Simulation summary

Task: estimate the DFT-r2SCAN result for orthorhombic Hf2B3C (Imm2).
Answer: lowest optical phonon at the zone centre (negative if imaginary) 114.8 cm⁻¹

Q: What does DFT (LDA) give for In4AlP5 (Imm2)?
A: The volume is 23.8 Å³/atom.

Q: What does PBE0 give for tetragonal InCd2AgS4 (I-42m) (at 3 GPa)?
A: The computed band gap is 2.50 eV.

Task: estimate the DFT-PBEsol result for cubic InPd4Sr (F-43m).
Answer: bulk modulus 117 GPa

Task: estimate the DFT-HSE06 result for NbRh3 (Pm-3m).
Answer: lowest optical phonon at the zone centre (negative if imaginary) 149.0 cm⁻¹

Q: What does PET-OMat-S (machine-learned potential) give for orthorhombic AlGaNbTi (Pmmm) (-1% biaxial strain in the (100) plane)?
A: The lowest optical phonon at the zone centre (negative if imaginary) is 155.0 cm⁻¹.

Task: estimate the DFT-r2SCAN result for rutile ruthenium dioxide (+3% biaxial strain in the (110) plane).
Answer: lattice constant a 4.518 Å, lattice constant c 3.199 Å, density 6.773 g/cm³, mean distance to the nearest neighbour 1.960 Å, shortest distance from O to its first shell of neighbours 1.922 Å and longest distance from O to its first shell of neighbours 2.040 Å
Experimentally, unstrained RuO2 (rutile, P42/mnm) has a density of 6.97 g/cm³. Experimentally, unstrained RuO2 (tetragonal, P42/mnm) has a = 4.51, c = 3.11 Å.

Q: What does HISS give for tetragonal Sn3Ge2Si (I-4m2)?
A: The electron effective mass is 0.04 m_e.

Q: What does PBEsol+D3(BJ) give for orthorhombic ordered Cs2AuSb0.5As0.5 (Amm2)?
A: The hole mass (harmonic mean over directions) is 0.804 m_e.

Task: estimate the DFT-r2SCAN result for orthorhombic InRb3I4 (Cmmm).
Answer: computed smallest direct gap 3.378 eV

Task: estimate the DFT-r2SCAN result for orthorhombic Ga4In2PAs5 (Pmm2) (-3.6% uniaxial strain along [001], other dimensions held).
Answer: lowest optical phonon at the zone centre (negative if imaginary) 51.33 cm⁻¹

Q: What does BLYP give for cubic InBa3O (Pm-3m) (+1% biaxial strain in the (001) plane)?
A: The density of states within about 0.2 eV of the Fermi level is 0.992 states/eV per atom, the energy relative to the unstrained cell is 0.829 meV/atom and the mean in-plane stress, positive in tension is 0.372 GPa.

Q: What does DFT-PBEsol give for cubic Cu2Na (Fd-3m)?
A: The Drude plasma energy (mean over directions) is 5.815 eV, the resistivity times mean free path, ρλ (mean over directions) is 12.32 10⁻¹⁶ Ω m², the Poisson's ratio (Hill average) is 0.274, the longitudinal speed of sound in a polycrystal is 4.683 km/s, the transverse speed of sound in a polycrystal is 2.612 km/s and the elastic Debye temperature is 351.0 K.

Task: estimate the DFT-HSE06 result for trigonal Ni2Pt7 (P-31m) (+2.4% biaxial strain in the (11-20) plane).
Answer: magnetic moment 0.57 μB/atom

Task: estimate the PBEsol+D3(BJ) result for monoclinic Ga2AgCuBr8 (C2).
Answer: energy of mixing from CuGaBr4 and AgGaBr4 in the I-4 structure 2.817 meV/atom

Task: estimate the PET-OMAD-S (machine-learned potential) result for Cu2InScO4 (P2/m).
Answer: volume 13.1 Å³/atom

Task: estimate the DFT-PBEsol result for rhombohedral Al2Zn3O6 (R3m).
Answer: elastic Debye temperature 509.8 K

Task: estimate the DFT (LDA) result for NbFeCoSi (F-43m) (remark: doubtful: it includes the strain energy of another functional's geometry).
Answer: formation energy -0.44 eV/atom

Q: What does DFT-HSE06 give for hexagonal Zn2Ti6As (P-62m)?
A: The density of states within about 0.2 eV of the Fermi level is 0.544 states/eV per atom.

Task: estimate the PET-MAD-S 1.6 (machine-learned potential) result for rhombohedral ordered In0.6Ga0.4As0.2Sb0.8 (R3m).
Answer: elastic constant C44 21.54 GPa, Poisson's ratio (Hill average) 0.276, Vickers hardness (empirical estimate) 3.691 GPa, longitudinal speed of sound in a polycrystal 3.769 km/s, transverse speed of sound in a polycrystal 2.096 km/s and elastic Debye temperature 220.7 K

Q: What does DFT-PBEsol give for CuP (Cmcm)?
A: The Drude plasma energy (mean over directions) is 6.735 eV and the resistivity times mean free path, ρλ (mean over directions) is 9.520 10⁻¹⁶ Ω m².

Task: estimate the DFT-PBEsol result for tetragonal Zn2MgSe3 (I-4m2).
Answer: electron effective mass 0.12 m_e

Task: estimate the DFT-HSE06 result for Rb2AuH5 (I4mm) (+3.6% biaxial strain in the (001) plane, other dimensions held) (remark: without LO-TO splitting).
Answer: highest zone-center phonon 2081 cm-1

Task: estimate the PET-OMAD-S (machine-learned potential) result for tetragonal Ag2BaS2 (I41/amd).
Answer: formation energy -0.88 eV/atom